DFT results

DFT-HSE06 predicts that a neutral Ga vacancy in Sr3GaO (Pm-3m) (40-atom cell, from the pure elements) (remark: doubtful: it includes the strain energy of another functional's geometry) has a defect formation energy of 1.08 eV.
DFT-r2SCAN gives Pb substituting for Al in ZnAlSiN3 (P1) (1 in 6) a substitutional energy of 7.20 eV.
DFT-PBEsol gives a neutral Al vacancy (site 3 of 3) in Al3GaN4 (P3m1) (32-atom cell, from the pure elements) (remark: doubtful) a defect formation energy of 9.47 eV.
DFT-r2SCAN predicts that oxygen-site nitrogen (N_O) (site 3 of 4) in MgO4Zn3 (Pmc2_1) (1 in 16) has a length of lattice vector a of 3.266 Å, a lattice parameter b of 11.20 Å, a length of lattice vector c of 5.182 Å, a ⟨dNN⟩ (dopant site, 4-fold coordination) of 1.980 Å and a change in cell volume per atom of 0.319 %.
optB88-vdW gives a neutral vanadium-site vacancy (v_V) in scheelite-type scandium vanadate (I4_1/a) (24-atom cell, from the pure elements) (remark: doubtful: it includes the strain energy of another functional's geometry) a defect formation energy of 15.31 eV.
PBEsol+D3(BJ) gives a sheet of Ga2In6Se7Te (Cm) (1 layer) (remark: doubtful) a CBM depth below vacuum of 4.08 eV.
DFT-PBEsol predicts that Li2FeBr4 (Cmmm) has a maximum spin magnetic moment on a single atom of 3.499 μB.
DFT-PBEsol predicts that W substituting for Hf (8-fold site) in Hf5Ge3 (P63/mcm) (1 in 20) has a density of states N(E) averaged over approximately EF ± 0.4 eV of 0.511 states/eV per atom.
DFT-HSE06 gives germanium-site arsenic (As_Ge) in CaGeMg (P4/nmm) (1 in 8) a calculated width of the largest electronic gap close to EF of 0.632 eV and a calculated occupied-unoccupied gap of 0.000 eV.
r2SCANh gives BrCl3PdTl2 (Amm2) a calculated occupied-unoccupied gap of 1.788 eV.
DFT-HSE06 predicts that neutral titanium on the tantalum site (Ti_Ta) in Co3CuTaTi (R3m) (24-atom cell) has a density of states N(E) averaged over approximately EF ± 0.4 eV of 0.691 states/eV per atom.
EAM (force field) gives Co6NiPd2 (C2/m) a bulk modulus of 171 GPa.
B1WC predicts that a neutral potassium-site vacancy (V_K) (4-fold site) in Fe2K6O5 (Cm) (26-atom cell) has a calculated width of the largest electronic gap close to EF of 1.522 eV, a calculated occupied-unoccupied gap of 1.522 eV, a total spin moment ms of the cell of 1 μB and a maximum spin magnetic moment on a single atom of 3.496 μB.
Experiment gives undoped Cl2Hg3Se2 (I213) a band gap of 3.2 eV. DFT-HSE06 predicts that selenium-site bismuth (Bi_Se) in Cl2Hg3Se2 (I2_13) (1 in 8) has a calculated width of the largest electronic gap close to EF of 0.866 eV, a calculated occupied-unoccupied gap of 0.654 eV, a total spin moment ms of the cell of 1 μB and a maximum spin magnetic moment on a single atom of 0.216 μB.
DFT-r2SCAN gives FeBi2F8 (C2/m) a calculated energy gap of 0.98 eV.
DFT-r2SCAN predicts that a (11-20)-oriented surface of Ge5SSe3Te (R3m) (5.9 Å film) has a CBM depth below vacuum of 4.28 eV.
DFT-HSE06 predicts that As2MnSc6 (P-62m) (remark: doubtful: it includes the strain energy of another functional's geometry) has a formation enthalpy of -0.57 eV atom⁻¹.
SevenNet-l3i5 (machine-learned potential) gives a neutral potassium-site vacancy (V_K) (18-fold site) in As2Au3K3 (R-3m) (32-atom cell, from the pure elements) a defect formation energy of 0.92 eV.
optPBE-vdW gives ZrNiAl-type AlGdPd a density of states N(E) averaged over approximately EF ± 0.2 eV of 0.732 states/eV per atom, a spin polarisation of the electronic states near the Fermi level of -6.38 % and a maximum spin magnetic moment on a single atom of 6.785 μB.
MVS predicts that a neutral Pt interstitial in Mg2Pt6B (P4/mmm) (36-atom cell) has a density of states N(E) averaged over approximately EF ± 0.4 eV of 0.414 states/eV per atom.
Experimentally, YSi2 (phase not stated) has a work function of 3 eV. r2SCAN+SOC gives a (10-11)-oriented surface of AlB2-type yttrium disilicide (7.8 Å film) a WF of 4.07 eV.
DFT-r2SCAN predicts that a (100)-oriented surface of HgSe (mercury selenide) (Pmmn) (6.5 Å film) (remark: doubtful: it includes the strain energy of another functional's geometry) has a surface energy γ of 0.20 J/m².
DFT-HSE06 gives the (100) surface of CaY2As2 (P4/mbm) (11.6 Å film) (remark: doubtful: it includes the strain energy of another functional's geometry) a surface energy γ of 1.35 J/m².
HSEsol predicts that a (10-10)-oriented surface of Cd3SSe2 (P6_3mc) (7.3 Å film) has a calculated lowest direct band-gap energy E_dir of 2.161 eV.
HSE06+D3(BJ) predicts that a sheet of W2SeTe3 (Pm) (2 layers) has a density of states N(E) averaged over approximately EF ± 0.2 eV of 0.121 states/eV per atom.
DFT-r2SCAN gives a neutral yttrium-site vacancy (V_Y) in CuIrMg3Y3Zn (P3) (27-atom cell, from the pure elements) a defect formation energy of 3.06 eV.
DFT-HSE06 predicts that a sheet of SeTeZr has a calculated width of the largest electronic gap close to EF of 0.448 eV and a calculated occupied-unoccupied gap of 0.448 eV.
DFT-HSE06 predicts that As6Mo3Nb (Cm) (remark: doubtful: it includes the strain energy of another functional's geometry) has an E_mix (ref. Mo2As3 and Nb2As3, both C2/m) of -7.830 meV per atom.
DFT-r2SCAN predicts that the (11-20) surface of Nb4AlC2As (P-6m2) (8.0 Å film) has a mean nearest-neighbour distance of 2.279 Å, an extent of the slab's atomic coordinates along the surface normal of 7.314 Å and a min. internuclear distance of 2.079 Å.
DFT-HSE06 gives gold-site lithium (Li_Au) in Au2In2Sn (P-3m1) (1 in 12) a density of states N(E) averaged over approximately EF ± 0.4 eV of 0.329 states/eV per atom.
HSE06+D3(BJ) predicts that a neutral hydrogen interstitial (H_i) in Hf4SSe9Zr (P3m1) (45-atom cell, from the pure elements) (remark: doubtful: it includes the strain energy of another functional's geometry) has a defect formation energy of 1.19 eV.
rev-vdW-DF2 predicts that a sheet of AuGaTe2 (Ibam) (2 layers) has a CBM depth below vacuum of 4.78 eV.